initially unpassivated, dimerized germanium (100) in the buckled p(2×2) structure, after taking up 4.7 HF per nm² by adsorption, 1.28 nm² slab cell by r²SCAN+rVV10 (remark: a rebuilt layer, which a real surface needn't reach) -> Bader charge state (average net charge) of newly added H attached to 1 Ge -0.28 e, average H-Ge distance for added H with 1 bonded Ge neighbors 1.529 Å
initially bare Si0.5Ge0.5(100), with buckled dimers (p(2×2)), after adsorbing 16.3 F per nm², 1.23 nm² slab cell by r²SCAN+rVV10 (remark: a rebuilt layer, which a real surface needn't reach; one random arrangement of the alloy) -> Bader charge state (average net charge) of newly added F attached to 1 Si -0.86 e, average F-Si distance for added F with 1 bonded Si neighbors 1.581 Å